Task: estimate the r²SCAN+U+rVV10 result for TlMnPdCl6 (No. 1).
Answer: principal EFG component Vzz at the Tl site -9.34 ×10²¹ V/m², η of the EFG at Tl 0.92, principal EFG component Vzz at the Mn site -0.95 ×10²¹ V/m², η of the EFG at Mn 0.71, unsigned quadrupole coupling constant (QCC) of Mn 7.56 MHz and highest Mn NQR frequency 2.10 MHz

Task: estimate the r2SCAN meta-GGA result for Ni7Ga (No. 187).
Answer: V/N 10.8 Å³/atom

Q: What does r2SCAN meta-GGA give for Sr6ZnTc2O12 (No. 12)?
A: The E above hull is 0.0 meV/atom, the atomization energy per atom is 5.35 eV/atom and the calculated density is 5.57 g/cm^3.

Task: estimate the r2SCAN meta-GGA result for DyMn12 (No. 119).
Answer: unscreened Drude plasma frequency ħω_p 1.24 eV, lowest principal unscreened plasma frequency 0.86 eV, lowest plasmon frequency 13.32 eV, solar absorptivity of the opaque material 47 %, visible light transmittance of a 10 nm film 28 % and energy width ΔE of the hyperbolic window 0.00 eV

Task: estimate the r2SCAN meta-GGA result for Sr2Ag2Al (No. 12).
Answer: interband contribution to ε2 at 3 eV 4.3 and interband contribution to ε2 at 5 eV 3.2

Task: estimate the r²SCAN+U+rVV10 result for KFe2Cl6 (No. 2).
Answer: effective mass of holes in a direction inclined at 8° to [10−1] 44 m_0

Task: estimate the r2SCAN meta-GGA result for Pd5AuAs2 (No. 71).
Answer: principal EFG component Vzz at the As site -8.61 ×10²¹ V/m², η of the EFG at As 0.64, unsigned quadrupole coupling constant (QCC) of As 64.7 MHz and highest As NQR frequency 34.5 MHz

Task: estimate the r²SCAN+rVV10 result for ordered SrSe0.75S0.25 (No. 13).
Answer: principal EFG component Vzz at the S site -0.21 ×10²¹ V/m², η of the EFG at S 0.55, unsigned quadrupole coupling constant (QCC) of S 0.359 MHz and highest S NQR frequency 0.189 MHz

Q: What does r2SCAN meta-GGA give for Na2PaHfSe4 (No. 10)?
A: The shortest Hf–Se distance is 2.75 angstrom, the shortest Pa–Se distance is 2.87 angstrom and the shortest Na–Se distance is 2.90 angstrom.

Task: estimate the r2SCAN meta-GGA result for Nb2WGa2 (No. 127).
Answer: V/N 16.1 Å³/atom

Q: What does r2SCAN meta-GGA give for YPd2B2C (No. 139)?
A: The G is 65.6 GPa, the Young's modulus of elasticity is 176 GPa, the Poisson's ratio ν is 0.34, the calculated density is 7.33 g/cm^3, the K is 183 GPa and the universal anisotropy index (5G_V/GR + KV/KR − 6) is 0.64.

Task: estimate the r²SCAN+rVV10 result for RbCu2(CN)3·H2O (P21/c).
Answer: n(O 2p) per atom summed over filled states 5.0, occupied O 2p band center relative to the valence band maximum -5.13 eV, n(N 2p) per atom summed over filled states 3.8, occupied N 2p band center relative to the valence band maximum -4.72 eV, n(H 1s) per atom summed over filled states 0.4 and occupied H 1s band center relative to the valence band maximum -8.21 eV